a Si dangling bond (backed by three Si) with added H near the interface of SiO2 on Si0.75Ge0.25(001) strained to Si, 0.8 Å into the Si0.75Ge0.25 from interface 2 by HSE06 (remark: one site in one model; a lower structure may be missing; this method missed its lab check) -> H dissociation energy to an interstitial site 8.3 Å into Si0.75Ge0.25, EF at EV of Si0.75Ge0.25 (positive if bound) 2.20 eV, energy to release H into an interstitial site 8.3 Å into Si0.75Ge0.25, Fermi level mid-gap in Si0.75Ge0.25 2.65 eV, energy gained by moving H from an interstitial site 8.3 Å into Si0.75Ge0.25 to the bound site, EF at the conduction-band edge of Si0.75Ge0.25 1.96 eV